compound & space group & case & method & remark & result \\
\hline
Si(100)-(2×1), with one H on each dimer atom & - & reaction SiCl4 → SiCl3* + Cl* (opening one of the surface's Si-Si bonds), 1.18 nm² cell, gas at 10 Pa & transition-state theory on rev-vdW-DF2//r²SCAN+rVV10 & this method missed its lab check on sticking probabilities; other bonds change too; with estimated vibrations & log10(net TOF / s⁻¹) at 150 °C, without competing reactions -19.9; log10(net TOF / s⁻¹) at 250 °C, without competing reactions -16.1; log10(net TOF / s⁻¹) at 350 °C, without competing reactions -13.4; log10(net TOF / s⁻¹) at 450 °C, without competing reactions -11.7 \\
a free-standing (101) film of 5 cation layers cut from tetragonal (P42/nmc) ZrO2 & - & indexed on a 3.6 × 3.6 × 5.2 Å cell, with 4 × (O added as a peroxide) on each face per 45 Å² cell & one-shot HSE06 on r²SCAN+rVV10 orbitals and geometries & not checked against measurements; the k-mesh can miss a band edge & surface ionization potential on the side where the vacuum level lies higher 8.30 eV; ionization energy of the surface with the lower vacuum level 8.16 eV; EEA on the high-vacuum-level side of the film 3.62 eV; depth of the conduction band minimum below the lower of the two surface vacuum levels 3.47 eV; calculated E_gap (counting any surface states) 4.68 eV \\
β-Si3N4 & P63/m & interstitial Au, in its lowest form at each charge & HSE06 hybrid DFT & not checked against measurements & minimum principal component of the elastic dipole tensor, charge state -1, Fermi level at the valence band maximum (positive for expansion) 7.0 eV; middle eigenvalue of the elastic dipole tensor, charge state -1, EF at the valence band maximum (positive for lattice expansion) 8.8 eV; largest eigenvalue of the defect force-dipole tensor at charge -1, with the Fermi level at the valence band edge (positive when the defect expands the lattice) 8.8 eV \\
reaction NiCp(NO)(g) + 2/3 Si3H8(g) → NiSi2(s) + 2 C2H2(g) + CO(g) + 5/3 H2(g) + NH3(g) & - & - & optB88-vdW//rev-vdW-DF2 & this method missed its lab check, putting depositions too far uphill & electronic contribution to the reaction energy 1.12 eV; Gibbs free energy change at 200 °C for gaseous reactants and products each at 1 bar -1.62 eV; Gibbs free energy change at 300 °C for gaseous reactants and products each at 1 bar -2.16 eV; Gibbs free energy change at 400 °C for gaseous reactants and products each at 1 bar -2.71 eV \\
non-crystalline HfO2 with 6.7 surface OH groups per square nanometer & - & inhibitor layer of butyltrihydroxysilane (bound by Si(nBu)(OH)3 + OH* → SiC4H11O3* + H2O), simulation cell cross-section 1.19 nm² & ωB97M-V//r²SCAN+rVV10 & r2SCAN+rVV10 missed its lab check on layers' densities and losses; one patch of a glass that a learned potential made; sensitive to the site; some protons have moved & saturation uptake per unit area, until sites run out or further molecules gain over 1.3 eV less than the first 4.2 molecules per nm² \\
bare Cu(111) slab & - & reaction ethanedithiol → HS* + C2H4* + HS* (in which further bonds part too; ethanedithiol = 1,2-ethanedithiol), simulation cell cross-section 0.88 nm² & r²SCAN+rVV10 & not checked against measurements; other bonds change too & ΔEr for forming the adsorbed products from the non-interacting reactants -2.58 eV \\
shorted KNbO3-based FeCAP (P4mm phase, (001) orientation) with Ir(001) electrodes & - & 17 cation planes thick, ending in NbO2, fcc Ir strained to fit the film, abrupt single-domain model, planes counted from the interface that the polarization points away from & r²SCAN+rVV10 & not checked against measurements & layer-resolved out-of-plane cation–anion polar shift (cation layer 13) 0.10 Å; layer-resolved out-of-plane cation–anion polar shift (cation layer 14) 0.05 Å; layer-resolved out-of-plane cation–anion polar shift (cation layer 15) 0.07 Å; layer-resolved out-of-plane cation–anion polar shift (cation layer 16) -0.01 Å; layer-resolved out-of-plane cation–anion polar shift (cation layer 17) 0.12 Å \\
hydroxylated α-cristobalite SiO2(101) (single silanols, 4.9 OH/nm²) & - & band of the O-H stretch of weakly hydrogen-bonded OH bonded to Si (4 modes per cell), supercell cross-section 1.6 nm² & rev-vdW-DF2 & - & average bond length for the stretching mode 0.981 Å \\
tetragonal YPd2Si2 & I4/mmm & (100) single crystal, in-plane transport perpendicular to [010], fully diffuse surface scattering (p = 0) & r²SCAN + a Boltzmann size-effect model & not checked against measurements; its bulk resistivity comes from a calculation that missed its lab check & line resistivity at 295 K (5 nm CD, aspect ratio 1) 19.7 μΩ-cm; line resistivity at 295 K (10 nm CD, aspect ratio 1) 14.1 μΩ-cm; line resistivity at 295 K (20 nm CD, aspect ratio 1) 11.3 μΩ-cm \\
two-atom system of uncharged He and Ca in free space & - & zero of energy at infinitely separated atoms, lowest electronic state obtained & scalar-relativistic Hartree-Fock & not checked against measurements & interaction energy at a separation of 0.25 Å 684.4 eV; interaction energy at a separation of 0.3 Å 475.3 eV; interaction energy at a separation of 0.35 Å 337.4 eV; interaction energy at a separation of 0.4 Å 244.2 eV; interaction energy at a separation of 0.45 Å 180.4 eV; interaction energy at a separation of 0.5 Å 136.1 eV \\
amorphous Ga-Zn oxide (Ga:Zn = 5:1) & - & Ga atom (neighbours O at 1.85, 1.91 and 1.92 Å; nearest metal Zn at 2.86 Å; 1.63 Å from the defect) with the most spin in its sphere at an O vacancy (charge +1; the missing O was bonded to 3 Ga; nearest metals Ga at 1.6 Å, Ga at 2.7 Å, Ga at 2.8 Å, Ga at 3.1 Å and Ga at 3.4 Å) & r2SCAN meta-GGA & a learned potential made the glass; this form is never the stable one in HSE06 & spin-up minus spin-down s-electron count in the atomic PAW sphere 0.201 electrons; np↑ − np↓ within the atomic PAW sphere 0.137 electrons; d component of the site-projected spin magnetisation (PAW sphere) -0.003 electrons \\
H-covered Si(001)-2×1, with one Ge atom just under the site & - & reaction Si2H6(g) + H* → SiH3* + SiH4(g) (exchange with a surface group; the molecule's Si atom gives one of its own H atoms to the leaving group, and takes the surface's) at a surface Si atom, 2.36 nm² cell & RPBE//r²SCAN+rVV10 & not checked against measurements & binding energy before reaction (negative if bound) 0.38 eV; energy of the separated products relative to the separated reactants -0.11 eV; product-complex energy relative to the separated reactants (products adsorbed, not yet desorbed) 0.08 eV; E_des (product) -0.19 eV \\
vacancy-compensated Ga-doped Pca2₁ Hf0.5Zr0.5O2, Ga on 6.25% of cation sites and vacancies on 1.56% of O sites & - & cell relaxed to zero stress, single Hf15Zr15Ga2O63 SQS, lowest-energy polarization inversion path found with no imposed uniformity, 32 f.u. & r²SCAN+rVV10 & - & transition-state cell volume normalised by the number of cation sites 33.48 Å^3; calculated E_gap (at the transition state) 4.11 eV \\
InGaZnO4 in a low-density amorphous state at 4.75 g/cm³ & - & Ga atom (bonded to 4 O at 1.82 to 1.91 Å), defect-free, melt-quenched sample 6 & r²SCAN with semicore states & such values missed their lab check; a learned potential made the glass & quadrupole interaction constant C_Q of the ⁷¹Ga nucleus 18.3 MHz \\
monolayer NbOI2 in the NbOI2-type structure & - & at -2% strain along the metal-oxygen chain axis with the other axis held, relaxed from a polar start & DFT-LDA & the same calculation in r2SCAN+rVV10 missed its lab check; it has no polar well & polar displacement of the metals along the metal-oxygen chain axis 0.000 Å \\
sandwich of non-crystalline SiO2 between tungsten (110) slabs enriched in oxygen by 1.8 atoms per nm² & - & W atom (bonded to 10 W at 2.59 to 3.21 Å; in the electrode's outer plane) in a stack & LAK ΔSCF on r²SCAN geometries & atoms' shifts narrowly missed their lab check; one small model of the interface; the stack has a lower, rebuilt form & W 4f7/2 CEBE (zero at EF, scale calibrated to one measured line) 30.69 eV; ΔBE (W 4f, vs. electrode-interior mean) -0.49 eV \\
amorphous indium-zinc oxide (1:3 In:Zn) & - & O atom (neighbours Zn at 1.98 Å (which has 4 O), Zn at 2.04 Å (4 O), Zn at 2.15 Å (5 O), In at 2.29 Å (5 O), Zn at 2.29 Å (5 O)), defect-free, melt-quenched sample 2 & r2SCAN meta-GGA & not checked against measurements; a learned potential made the glass & initial-state O 1s core-level shift (CLS) from the mean O binding energy in the defect-free film -0.14 eV \\
amorphous In-Y oxide (In:Y = 5:1) & - & - & r2SCAN meta-GGA & a learned potential made the glass; not checked against measurements & In–O bond length (mean) 2.185 Å; Y–O bond length (mean) 2.367 Å; average number of nearest neighbors per In atom 5.57; average number of nearest neighbors per Y atom 6.80; average number of nearest neighbors per O atom 3.85 \\
self-trapped holes (a peroxide at charge +2) in amorphous In-Ga-Zn oxide (In:Ga:Zn = 4:1:1) & - & charge +2, as a peroxide ion, with O bonded to In at 2.16 Å, and O bonded to Ga at 1.96 Å, In at 2.20 Å, In at 2.52 Å & r2SCAN meta-GGA & a learned potential made the glass & r(O–O) 1.489 Å; highest harmonic vibrational frequency of the defect atoms (host fixed) 853 cm-1; mean Bader atomic charge QB of the specified O atoms -0.71 e \\
AlN(0001), with three F for every four top Al atoms & - & etch step *AlF + HF(g) → *AlF-F + H (on 1 N) (HF splitting its H-F bond), initial-state bond distances from one N at the site to Al: 1.91, 1.91, 1.91 and 1.91 Å, surface cell of 1.00 nm² & r²SCAN+rVV10 & the polar slab has an unscreened field; charges from the smooth valence density & Σq_Bader (gas-derived atoms, products adsorbed) -0.45 e \\
amorphous 5:1:6 indium-gallium-zinc oxide & - & O atom (bonded to 3 In and 1 Zn; 3.36 Å from the defect) at an O vacancy (charge +2; the missing O was bonded to 1 In and 3 Zn; nearest metals Zn at 2.0 Å, In at 2.3 Å, Zn at 2.4 Å, Zn at 2.5 Å and In at 3.6 Å) & LAK on r²SCAN geometries & such values missed their lab check; a learned potential made the glass; the sign means little, as η is near 1 & ¹⁷O quadrupolar coupling constant C_Q 2.45 MHz \\
bixbyite In2O3 & Ia-3 & Mg on In's site, charge +1, spin 1, on the In site with 6 O at a mean 2.19 Å, about C1 symmetry, nucleus: In with 6 O at 2.13 to 2.20 Å, 2.2 Å from the atom with the most spin & HSE06 hybrid DFT & a lower, rearranged state exists; the isotropic part lacks core polarization & principal ¹¹⁵In hyperfine coupling constant of smallest magnitude -57.6 MHz; principal ¹¹⁵In hyperfine coupling constant of intermediate magnitude -58.9 MHz; largest-magnitude principal value of the ¹¹⁵In hyperfine tensor -62.7 MHz \\
amorphous SiBCN with 8% H (modelled as Si28B24N54C8H10) & - & reaction Si-C + H2 → Si-H + H-C of one molecule with one Si-C bond, at one 1.77 Å bond picked for a low transition state and for a low product, with the attacked Si bonded to 2 N and 1 C, and the leaving C to 1 B and 2 Si at angles of 110° and 117° to the bond & r²SCAN on r²SCAN+rVV10 geometries & barely checked against measurements; the glass is a bond-switching model; other bonds change too; this glass's gap and easiest reactions may be those of defects; probably about 0.2 eV too low, to judge by coupled cluster on molecules; the attacked bond doesn't fully break & transition-state energy relative to the gas-phase molecule and pristine glass 0.91 eV; transition-state energy above the molecule's lowest state beside the bond 0.94 eV \\
Si-terminated MnP-type RhSi(011) with Ge substituted for one Rh atom 0.8 Å below the surface & - & axis convention b < a < c, Ge relaxes away from the substitutional site & RPBE on rescaled rev-vdW-DF2 geometries & the same calculation in rev-vdW-DF2 missed its lab check on pure metals; metastable, as the impurity lies lower away from the site & energy to replace one rhodium atom with germanium using the elemental solids as reservoirs 1.90 eV \\
amorphous indium-gallium oxide (1:5 In:Ga) & - & nearest metal to an H on metal at an O vacancy holding one H (charge -1; with two electrons trapped on metals) & HSE06 on r²SCAN geometries & such values missed their lab check; a learned potential made the glass; some sites include a lasting rearrangement of the glass; most sites are probably less stable than at charge +1 & ⁷¹Ga QCC magnitude (C_Q), avg. of 6 sites where the metal is Ga 19.9 MHz; min abs(C_Q) of ⁷¹Ga for 6 sites with Ga as that atom 9.0 MHz; ⁷¹Ga QCC magnitude (C_Q), max. of 6 sites where the metal is Ga 31.4 MHz; 1σ variability of the ⁷¹Ga QCC magnitude (C_Q) among 6 Ga sites 7.4 MHz \\
bare W(110) slab & - & reaction [C8H20NSi]* + HfCl4 → Cl* + [C8H20NSi]HfCl3* at a full inhibitor layer of butyl(dimethylamino)dimethylsilane (bound by SiMe2(nBu)(NMe2) → SiC8H20N* + ½ H2; 2.0 per nm²), in-plane cell area 1.48 nm², pressure of the gas 10 Pa & transition-state theory on r²SCAN+rVV10 & not checked against measurements; from a constrained structure, not a true saddle; with estimated vibrations & log10(A / s⁻¹) for the reaction from the adsorbed state at 250 °C 11.8; log10(k/s⁻¹) from the adsorbed state at 250 °C 2.0 \\
CO2(ads) on Ru(0001) & - & - & optB88-vdW//rev-vdW-DF2 & the same calculation in rev-vdW-DF2 missed its lab check & surface binding energy of the adsorbate, Eb (negative if bound) -0.45 eV; formation energy relative to H2O(g), CH4(g) and H2(g) 1.42 eV \\
MnP-type nickel monosilicide & - & - & rev-vdW-DF2 & - & enthalpy of formation at 298 K (harmonic approximation) -0.490 eV per atom \\
single iodine solute atom on a substitutional site 1.9 Å below the (100) surface of palladium & - & - & BEEF-vdW on rescaled rev-vdW-DF2 geometries & the same calculation in rev-vdW-DF2 missed its lab check on pure metals & reaction energy for substituting I for Pd, consuming HI(g) and yielding ½ H2(g) and Pd(s) 0.11 eV; energy of segregation from the corresponding site 3.9 Å deep to this site (negative if favorable) -0.09 eV \\
cubic boron phosphide & F-43m & Frank partial of vacancy type, (111) stacking fault bounded by 1/3⟨111⟩ partials running along ⟨110⟩, minimum-energy core found, arrayed dipoles with a core-to-core spacing of 13 Å & HSE06 on r²SCAN geometries & not checked against measurements; a split core, whose energy depends on the cell & average line energy of the B- and P-terminated dislocation cores, sum of core, elastic strain and fault terms 1.863 eV/Å \\
monoclinic P21/c HfO2 with 3.12% cation-site Pb doping and 1.56% of O sites vacant for charge compensation & - & zero pressure, one Hf31PbO63 SQS & HSE06 hybrid DFT & not checked against measurements & shortest edge length of the pseudo-cubic unit cell 5.125 Å; intermediate-length cell edge in the pseudocubic setting 5.196 Å; longest pseudocubic axis 5.305 Å \\
hexagonal lanthana & - & missing O atom (v_O), lowest-energy structure taken separately for each charge & HSE06 hybrid DFT & not checked against measurements & hydrostatic strain-induced shift in formation energy for charge state q = +2 at ΔV/V = -1.5%, with EF at the valence band maximum 41 meV; hydrostatic strain-induced shift in formation energy for charge state q = +2 at ΔV/V = +1.5%, with EF at the valence band maximum -50 meV; ΔE_form (-2% biaxial strain, (001) plane, q = +2, EF at VBM) 63 meV; ΔE_form (+2% biaxial strain, (001) plane, q = +2, EF at VBM) 69 meV; ΔEf (q = +2, EF = E_VBM) at -1% strain under uniaxial stress along [100] 66 meV; ΔEf (q = +2, EF = E_VBM) at +1% strain under uniaxial stress along [100] 26 meV \\